Calculated properties

| Formula | Space group | Case | Functional | Remark | me* [m_e] |
|---|---|---|---|---|---|
| Ba4YLu3O10 | #5 | - | r2SCAN+D3(BJ)-ATM | - | 0.53 |
| NaLi2AlF6 | R-3 | - | MS-B86bl | - | 0.64 |
| MgZnSe2 | #166 | - | PBEsol+U | - | 0.22 |
| Hf2Ti2Se5S3 | #1 | - | HISS | - | 0.58 |
| CaZn3O4 | R3m | - | PBEsol | - | 0.21 |
| CdBi2HfO6 | #146 | - | r2SCAN-L | - | 0.87 |
| K2InBiBr6 | #146 | - | MVS | - | 0.61 |
| H6O2ICl | #160 | - | TM | - | 0.39 |
| SrGe2Cl6 | #12 | - | SCAN+rVV10 | - | 0.61 |
| Cd2Mg4S5Se | R3m | - | r2SCAN | - | 0.25 |
| CsNaS | #166 | - | r2SCAN | - | 0.36 |
| Al2Ga2P2AsSb | #25 | - | LDA | - | 0.16 |
| RbInO2 | #160 | - | PBEsol | - | 0.28 |
| Ag2InGaF6 | #12 | - | LDA | - | 0.74 |
| Ga5AsSb4 | #119 | - | r2SCAN | - | 0.02 |
| MgZnC2N4 | #166 | 1/1 SL | r2SCAN | - | 0.84 |
| Li2GeSe2Te | #44 | - | GAM | - | 0.35 |
| BaAlSnH | #156 | - | LDA | - | 0.37 |
| Y3Se2SF3 | #155 | - | r2SCAN | - | 0.34 |
| NaLi2As | #160 | - | r2SCAN | - | 0.18 |
| BaCdSe2O6 | #148 | - | SCAN+rVV10 | - | 2.52 |
| Ca5SeS3Te | #8 | - | LMBJ | doubtful | 0.48 |
| LiZn2AlSe4 | #121 | - | PBEsol | - | 0.16 |
| Ag2InF5 | #71 | - | r2SCAN | - | 0.49 |